Computed values

crystal	symmetry	case	functional	remark	E_form [eV/atom]
trigonal ordered Zr0.5Ti0.25Hf0.25S2	P-3m1	-	r²SCAN+rVV10	-	-1.78
hexagonal titanium(IV) selenide (TiSe2)	P6_3/mmc	-	r²SCAN+rVV10	-	-1.17
HfPtO4	I41md	-	RPA@r²SCAN	-	-2.08
Cs2WI6	Fm-3m	-	MS-B86bl	-	-0.69
rhombohedral Ni3Pt4	R3	moments aligned ferromagnetically	r²SCAN	-	-0.08
monoclinic TiWSr2O6	C2/m	-	r²SCAN	-	-3.07
trigonal ordered Hg0.5Zn0.5Se0.875Te0.125	P3m1	-	GGA-PBEsol	-	-0.39
trigonal Sn3Ag2Ni	P3m1	-	optPBE-vdW	-	0.15
Ca2MgTl4Al2	P-1	P-1 order with 67% unlike pairs	GGA-PBEsol	-	-0.17
triclinic C14H10P4	P-1	-	r²SCAN+D3(BJ)	-	0.07
cementite-type Cr3C	-	-	r²SCAN	-	0.09
monoclinic SnWS3Se	Pm	-	rev-vdW-DF2	-	-0.48
hexagonal ZrRbBr3	P6_3/mmc	-	GGA-PBEsol	-	-1.52
monoclinic Ga5Te6	C2/m	-	GGA-PBEsol	-	-0.21
rhombohedral Ni3Fe3Mn2	R-3m	-	r²SCAN	doubtful	0.03
AgCuAlInSe4	I-4	-	GGA-PBEsol	-	-0.47